DFT results

## an O vacancy near the interface of amorphous HfO2 on amorphous In2O3, 1.0 Å into the amorphous HfO2 from interface 1, total charge +2, reaction: among the atoms of H in the O vacancy + H on a nearby anion, a step that breaks In-H, Hf-H and O-H and forms In-H, Hf-H and O-H
HSE06 + transition-state theory with a kT/h prefactor results
remark: one path at one site in one model; a more direct path may be much lower; not checked against measurements
log10(k_forward [s⁻¹]), ZPE included, at 125 °C: -7.5
log10(k_forward [s⁻¹]), ZPE included, at 400 °C: 1.1
log10 of the ZPE-corrected reverse rate constant in s⁻¹ at 125 °C: -7.4
log10 of the ZPE-corrected reverse rate constant in s⁻¹ at 400 °C: 1.1

## near-interface oxygen vacancy in a-HfO₂/a-InGaZn₄O₇, 6.7 Å into the amorphous InGaZn4O7 from interface 1, total charge 0, reaction: the O vacancy + H2 → 2 H on its cations
HSE06 + transition-state theory with a kT/h prefactor results
remark: one path at one site in one model; not checked against measurements
log10(k_forward [s⁻¹]), ZPE included, at 125 °C: -4.6
log10(k_forward [s⁻¹]), ZPE included, at 400 °C: 2.8
log10 of the ZPE-corrected reverse rate constant in s⁻¹ at 125 °C: 4.9
log10 of the ZPE-corrected reverse rate constant in s⁻¹ at 400 °C: 8.4

## near-interface oxygen vacancy in a-Al₂O₃/a-InGaZn₄O₇, 1.4 Å into the amorphous InGaZn4O7 from interface 2, total charge +1, reaction: H in the O vacancy → the vacancy + H on a nearby anion
r2SCAN + transition-state theory with a kT/h prefactor results
remark: one path at one site in one model; not checked against measurements
log10(k_forward [s⁻¹]), ZPE included, at 125 °C: -7.7
log10(k_forward [s⁻¹]), ZPE included, at 400 °C: 0.9

## an O vacancy near the interface of amorphous Al2O3 on bixbyite In2O3(001), 2.4 Å into the bixbyite In2O3 from interface 1, total charge +1, reaction: H in the O vacancy → the vacancy + H on a nearby anion
r2SCAN + transition-state theory with a kT/h prefactor results
remark: one path at one site in one model; not checked against measurements
log10(k_forward [s⁻¹]), ZPE included, at 125 °C: -7.8
log10(k_forward [s⁻¹]), ZPE included, at 400 °C: 0.9

## silicon dangling bond with three oxygen back bonds near the interface between SiO₂ and the polar surfaces of 4H-SiC, 4.6 Å into the amorphous SiO2 from interface 1, the Si face, (0001), of 4H-SiC against SiO2, total charge 0, reaction: Si• + HCl → Si-Cl + H
HSE06 + transition-state theory with a kT/h prefactor results
remark: one path at one site in one model; a higher saddle may be missing; not checked against measurements
log10(k_forward [s⁻¹]), ZPE included, at 125 °C: 8.7
log10(k_forward [s⁻¹]), ZPE included, at 400 °C: 10.7
log10 of the ZPE-corrected reverse rate constant in s⁻¹ at 125 °C: 4.6
log10 of the ZPE-corrected reverse rate constant in s⁻¹ at 400 °C: 8.2

## regular O atom near the a-SiO₂/a-InGaZnO₄ interface, 0.8 Å into the amorphous InGaZnO4 from interface 1, total charge +1, reaction: O-H → H on another O, sought towards the channel's middle
HISS + transition-state theory with a kT/h prefactor results
remark: one path at one site in one model; may include a change elsewhere in the stack; not checked against measurements
log10(k_forward [s⁻¹]), ZPE included, at 125 °C: -2.3
log10(k_forward [s⁻¹]), ZPE included, at 400 °C: 4.2
log10 of the ZPE-corrected reverse rate constant in s⁻¹ at 125 °C: 8.8
log10 of the ZPE-corrected reverse rate constant in s⁻¹ at 400 °C: 10.7

## oxygen vacancy (V_O) close to the interface of ZnO(112̄0) with amorphous Al₂O₃, 0.5 Å into the amorphous Al2O3 from interface 1, total charge +1, reaction: H in the O vacancy → the vacancy + H on a nearby anion
HSE06 + transition-state theory with a kT/h prefactor results
remark: one path at one site in one model; not checked against measurements
log10(k_forward [s⁻¹]), ZPE included, at 125 °C: -19.7
log10(k_forward [s⁻¹]), ZPE included, at 400 °C: -6.2
log10 of the ZPE-corrected reverse rate constant in s⁻¹ at 125 °C: 5.8
log10 of the ZPE-corrected reverse rate constant in s⁻¹ at 400 °C: 8.9

## near-interface oxygen vacancy in a-ZrO₂/a-Al₂O₃, 5.2 Å into the amorphous Al2O3 from interface 1, total charge +1, reaction: H in the O vacancy → the vacancy + H on a nearby anion
HSE06 + transition-state theory with a kT/h prefactor results
remark: one path at one site in one model; not checked against measurements
log10(k_forward [s⁻¹]), ZPE included, at 125 °C: -4.8
log10(k_forward [s⁻¹]), ZPE included, at 400 °C: 2.7
log10 of the ZPE-corrected reverse rate constant in s⁻¹ at 125 °C: 1.0
log10 of the ZPE-corrected reverse rate constant in s⁻¹ at 400 °C: 6.1

## regular Hf-O bond near the interface of HfO2/nitrided SiO2 on Si(001), 1.1 Å into the amorphous SiO2 from interface 2, the first interface of SiO2 with HfO2, total charge 0, reaction: Hf-O + H2O → Hf-OH + H-O
HSE06 + transition-state theory with a kT/h prefactor results
remark: one path at one site in one model; no saddle lies above both ends; not checked against measurements
log10(k_forward [s⁻¹]), ZPE included, at 125 °C: -14.6
log10(k_forward [s⁻¹]), ZPE included, at 400 °C: -3.1

## a Si dangling bond (backed by two Si and one O) near the interface of SiO2 on Si0.75Ge0.25(001) strained to Si, 0.7 Å into the Si0.75Ge0.25 from interface 2, total charge -1, reaction: Si-H + H in a bond of the channel → bare Si + H2
r2SCAN + transition-state theory with a kT/h prefactor results
remark: one path at one site in one model; the bonds that change differ from those named; the same calculation in HSE06 missed its lab check
log10(k_forward [s⁻¹]), ZPE included, at 125 °C: 2.4
log10(k_forward [s⁻¹]), ZPE included, at 400 °C: 6.9

## N vacancy close to the Si₃N₄/Al₀.₂₅Ga₀.₇₅N interface for the two polar orientations of Al₀.₂₅Ga₀.₇₅N, 1.2 Å into the amorphous Si3N4 from interface 1, the metal face, (0001), of Al0.25Ga0.75N against Si3N4, total charge +1, reaction: the N vacancy + H2 → 2 H on its cations
HSE06 + transition-state theory with a kT/h prefactor results
remark: one path at one site in one model; not checked against measurements
log10(k_forward [s⁻¹]), ZPE included, at 125 °C: 7.1
log10(k_forward [s⁻¹]), ZPE included, at 400 °C: 9.7
log10 of the ZPE-corrected reverse rate constant in s⁻¹ at 125 °C: -15.2
log10 of the ZPE-corrected reverse rate constant in s⁻¹ at 400 °C: -3.5

## near-interface oxygen vacancy in a-Al₂O₃/a-InGaZnO₄, 5.1 Å into the amorphous Al2O3 from interface 2, total charge 0, reaction: the O vacancy + H2 → 2 H on its cations
r2SCAN+rVV10 + transition-state theory with a kT/h prefactor results
remark: one path at one site in one model; not checked against measurements
log10(k_forward [s⁻¹]), ZPE included, at 125 °C: 6.5
log10(k_forward [s⁻¹]), ZPE included, at 400 °C: 9.4
log10 of the ZPE-corrected reverse rate constant in s⁻¹ at 125 °C: -6.8
log10 of the ZPE-corrected reverse rate constant in s⁻¹ at 400 °C: 1.5

## O vacancy near the amorphous Al₂O₃/β-Ga₂O₃(2̄01) interface, 1.1 Å into the β-Ga2O3 from interface 1, total charge +2, reaction: H in the O vacancy + H on a nearby anion → the vacancy + H2
HISS + transition-state theory with a kT/h prefactor results
remark: one path at one site in one model; the reactants have a lower arrangement; not checked against measurements
log10(k_forward [s⁻¹]), ZPE included, at 125 °C: 7.7
log10(k_forward [s⁻¹]), ZPE included, at 400 °C: 10.0

## near-interface oxygen vacancy in a-HfO₂/a-InGaZnO₄, 6.3 Å into the amorphous InGaZnO4 from interface 1, total charge +1, reaction: H in the O vacancy → the vacancy + H on a nearby anion
r2SCAN + transition-state theory with a kT/h prefactor results
remark: one path at one site in one model; not checked against measurements
log10(k_forward [s⁻¹]), ZPE included, at 125 °C: -3.3
log10(k_forward [s⁻¹]), ZPE included, at 400 °C: 3.6
log10 of the ZPE-corrected reverse rate constant in s⁻¹ at 125 °C: -4.4
log10 of the ZPE-corrected reverse rate constant in s⁻¹ at 400 °C: 2.9

## a Si dangling bond (backed by two Ge and one O) near the interface of HfO2/SiO2 on Si0.75Ge0.25(001) strained to Si, 0.4 Å into the Si0.75Ge0.25 from interface 4, the lower (001) face of Si0.75Ge0.25 against SiO2, total charge 0, reaction: Si-H + NH3 → Si-NH2 + H2
HSE06 + transition-state theory with a kT/h prefactor results
remark: one path at one site in one model; the molecule starts bonded to another atom; not checked against measurements
log10(k_forward [s⁻¹]), ZPE included, at 125 °C: -19.3
log10(k_forward [s⁻¹]), ZPE included, at 400 °C: -5.9

## an O vacancy near the interface of SiO2 on Si(001) (model 2), 5.0 Å into the amorphous SiO2 from interface 1, total charge +1, reaction: Si-H-Si → Si-Si + H on a nearby anion
HSE06 + transition-state theory with a kT/h prefactor results
remark: one path at one site in one model; not checked against measurements
log10(k_forward [s⁻¹]), ZPE included, at 125 °C: -17.0
log10(k_forward [s⁻¹]), ZPE included, at 400 °C: -4.5

## near-interface O vacancy in Si₄O₅N₂/Si(001), 4.7 Å into the amorphous Si4O5N2 from interface 1, total charge 0, reaction: among the atoms of Si-Si + H2, a step that breaks H-H and forms Si-H and Si-H
RPBE + transition-state theory with a kT/h prefactor results
remark: one path at one site in one model; a more direct path may be much lower; may include a change elsewhere in the stack; not checked against measurements
log10(k_forward [s⁻¹]), ZPE included, at 125 °C: -3.6
log10(k_forward [s⁻¹]), ZPE included, at 400 °C: 3.4
log10 of the ZPE-corrected reverse rate constant in s⁻¹ at 125 °C: -30.0
log10 of the ZPE-corrected reverse rate constant in s⁻¹ at 400 °C: -12.2

## Ge dangling bond back-bonded to three Ge atoms near the GeO₂/Ge(001) interface, 0.9 Å into the Ge from interface 1, total charge 0, reaction: Ge-H + H′2 → Ge-H′ + HH′
RPBE + transition-state theory with a kT/h prefactor results
remark: one path at one site in one model; not checked against measurements
log10(k_forward [s⁻¹]), ZPE included, at 125 °C: -20.5
log10(k_forward [s⁻¹]), ZPE included, at 400 °C: -6.6
log10 of the ZPE-corrected reverse rate constant in s⁻¹ at 125 °C: -22.7
log10 of the ZPE-corrected reverse rate constant in s⁻¹ at 400 °C: -7.9

## near-interface oxygen vacancy in a-Al₂O₃/a-SiO₂, 2.6 Å into the amorphous Al2O3 from interface 1, total charge +1, reaction: H in the O vacancy → the vacancy + H on a nearby anion
HISS + transition-state theory with a kT/h prefactor results
remark: one path at one site in one model; not checked against measurements
log10(k_forward [s⁻¹]), ZPE included, at 125 °C: -35.5
log10(k_forward [s⁻¹]), ZPE included, at 400 °C: -15.5

## near-interface N dangling bond with mixed back bonds (two Si, one Ga) for Si₃N₄ on polar-oriented GaN, 1.1 Å into the amorphous Si3N4 from interface 1, the Ga face, (0001), of GaN against Si3N4, total charge 0, reaction: N• + H2 → N-H + H
HSE06 + transition-state theory with a kT/h prefactor results
remark: one path at one site in one model; the released atom ends up bonded, not free; an end point may not be fully relaxed; more than one step, with one saddle converged; not checked against measurements
log10(k_forward [s⁻¹]), ZPE included, at 125 °C: 10.7
log10(k_forward [s⁻¹]), ZPE included, at 400 °C: 11.8

## Si dangling bond back-bonded to three Si atoms near the HfO₂/Si(001) interface, 0.6 Å into the Si from interface 1, the upper (001) face of Si against HfO2, total charge 0, reaction: Si• + H2 → Si-H + H
HSE06 + transition-state theory with a kT/h prefactor results
remark: one path at one site in one model; the released atom ends up bonded, not free; this method missed its lab check
log10(k_forward [s⁻¹]), ZPE included, at 125 °C: 1.9
log10(k_forward [s⁻¹]), ZPE included, at 400 °C: 6.6
log10 of the ZPE-corrected reverse rate constant in s⁻¹ at 125 °C: 5.1
log10 of the ZPE-corrected reverse rate constant in s⁻¹ at 400 °C: 8.5

## regular Zn-O bonding site near the all-amorphous interface of HfO₂ on In₃GaZn₂O₈, 0.4 Å into the amorphous HfO2 from interface 2, total charge 0, reaction: Zn-O + H2 → Zn-H + H-O
r2SCAN+rVV10 + transition-state theory with a kT/h prefactor results
remark: one path at one site in one model; the bonds that change differ from those named; not checked against measurements
log10(k_forward [s⁻¹]), ZPE included, at 125 °C: 3.0
log10(k_forward [s⁻¹]), ZPE included, at 400 °C: 7.3
log10 of the ZPE-corrected reverse rate constant in s⁻¹ at 125 °C: 4.6
log10 of the ZPE-corrected reverse rate constant in s⁻¹ at 400 °C: 8.3

## regular Si-O bond near the interface of SiO2 on Si0.5Ge0.5(001) strained to Si, 0.6 Å into the Si0.5Ge0.5 from interface 1, total charge 0, reaction: Si-O + H2 → Si-H + H-O
HSE06 + transition-state theory with a kT/h prefactor results
remark: one path at one site in one model; the reactants have a lower arrangement; not checked against measurements
log10(k_forward [s⁻¹]), ZPE included, at 125 °C: -15.3
log10(k_forward [s⁻¹]), ZPE included, at 400 °C: -3.6

## near-interface N vacancy in Si₂N₂O/Si(001), 0.2 Å into the Si from interface 1, total charge +2, reaction: H in the N vacancy → the vacancy + H on a nearby anion
HSE06 + transition-state theory with a kT/h prefactor results
remark: one path at one site in one model; not checked against measurements
log10(k_forward [s⁻¹]), ZPE included, at 125 °C: -14.2
log10(k_forward [s⁻¹]), ZPE included, at 400 °C: -2.9
log10 of the ZPE-corrected reverse rate constant in s⁻¹ at 125 °C: -7.7
log10 of the ZPE-corrected reverse rate constant in s⁻¹ at 400 °C: 0.9

## •Ga≡As3 defect near the HfO₂/GaAs(110) interface, 1.0 Å into the GaAs from interface 1, the upper (110) face of GaAs against HfO2, total charge 0, reaction: Ga• + H2 → Ga-H + H
r2SCAN+rVV10 + transition-state theory with a kT/h prefactor results
remark: one path at one site in one model; the H2 is bound to the site; the released atom ends up bonded, not free; not checked against measurements
log10(k_forward [s⁻¹]), ZPE included, at 125 °C: 5.1
log10(k_forward [s⁻¹]), ZPE included, at 400 °C: 8.5

## near-interface oxygen vacancy in a-HfO₂/a-Al₂O₃, 0.1 Å into the amorphous Al2O3 from interface 1, total charge +2, reaction: H in the O vacancy + H on a nearby anion → the vacancy + H2
r2SCAN + transition-state theory with a kT/h prefactor results
remark: one path at one site in one model; more than one step, with one saddle converged; not checked against measurements
log10(k_forward [s⁻¹]), ZPE included, at 125 °C: 4.4
log10(k_forward [s⁻¹]), ZPE included, at 400 °C: 8.1
log10 of the ZPE-corrected reverse rate constant in s⁻¹ at 125 °C: -1.7
log10 of the ZPE-corrected reverse rate constant in s⁻¹ at 400 °C: 4.5

## •N≡Ga3 center near the interface of Al₂O₃ on GaN(0001), 1.0 Å into the GaN from interface 2, the N face, (000-1), of GaN against Al2O3, total charge +1, reaction: among the atoms of N-H + H on an anion, a step that breaks N-H, O-H, Al-O, Al-O and Al-O and forms N-H, O-Al and O-H
r2SCAN + transition-state theory with a kT/h prefactor results
remark: one path at one site in one model; a more direct path may be much lower; more than one step, with one saddle converged; the reactants have a lower arrangement; not checked against measurements
log10(k_forward [s⁻¹]), ZPE included, at 125 °C: 4.9
log10(k_forward [s⁻¹]), ZPE included, at 400 °C: 8.4

## an O vacancy near the interface of amorphous Al2O3 on amorphous InGa3Zn2O8, 0.7 Å into the amorphous Al2O3 from interface 1, total charge +1, reaction: H in the O vacancy → the vacancy + H on a nearby anion
HISS + transition-state theory with a kT/h prefactor results
remark: one path at one site in one model; not checked against measurements
log10(k_forward [s⁻¹]), ZPE included, at 125 °C: -23.3
log10(k_forward [s⁻¹]), ZPE included, at 400 °C: -8.3
log10 of the ZPE-corrected reverse rate constant in s⁻¹ at 125 °C: 10.8
log10 of the ZPE-corrected reverse rate constant in s⁻¹ at 400 °C: 11.9

## regular Si-Si bond near the interface of SiO2 on relaxed Si0.25Ge0.75(001), 0.7 Å into the Si0.25Ge0.75 from interface 2, total charge 0, reaction: Si-Si + H2 → Si-H + H-Si
r2SCAN+rVV10 + transition-state theory with a kT/h prefactor results
remark: one path at one site in one model; a route with other bond changes is lower; not checked against measurements
log10(k_forward [s⁻¹]), ZPE included, at 125 °C: -6.0
log10(k_forward [s⁻¹]), ZPE included, at 400 °C: 2.0
log10 of the ZPE-corrected reverse rate constant in s⁻¹ at 125 °C: -10.7
log10 of the ZPE-corrected reverse rate constant in s⁻¹ at 400 °C: -0.8

## a regular As-As bond near the interface of Al2O3 on As-terminated GaAs(001), 1.0 Å into the GaAs from interface 1, the upper As-terminated (001) face of GaAs against Al2O3, total charge 0, reaction: As-As + H2O → As-OH + H-As
r2SCAN + transition-state theory with a kT/h prefactor results
remark: one path at one site in one model; an end point may not be fully relaxed; more than one step, with one saddle converged; not checked against measurements
log10(k_forward [s⁻¹]), ZPE included, at 125 °C: -6.6
log10(k_forward [s⁻¹]), ZPE included, at 400 °C: 1.6
log10 of the ZPE-corrected reverse rate constant in s⁻¹ at 125 °C: 8.1
log10 of the ZPE-corrected reverse rate constant in s⁻¹ at 400 °C: 10.3

## near-interface oxygen vacancy in a-HfO₂/a-SiO₂, 2.7 Å into the amorphous HfO2 from interface 1, total charge +2, reaction: H in the O vacancy + H on a nearby anion → the vacancy + H2
HISS + transition-state theory with a kT/h prefactor results
remark: one path at one site in one model; not checked against measurements
log10(k_forward [s⁻¹]), ZPE included, at 125 °C: -3.3
log10(k_forward [s⁻¹]), ZPE included, at 400 °C: 3.6
log10 of the ZPE-corrected reverse rate constant in s⁻¹ at 125 °C: 10.5
log10 of the ZPE-corrected reverse rate constant in s⁻¹ at 400 °C: 11.7

## regular O atom near the a-Al₂O₃/a-In₃GaZn₂O₈ interface, 2.1 Å into the amorphous Al2O3 from interface 2, total charge +1, reaction: O-H → H on another O, sought towards the channel's middle
HISS + transition-state theory with a kT/h prefactor results
remark: one path at one site in one model; an end point may not be fully relaxed; not checked against measurements
log10(k_forward [s⁻¹]), ZPE included, at 125 °C: 3.9
log10(k_forward [s⁻¹]), ZPE included, at 400 °C: 7.8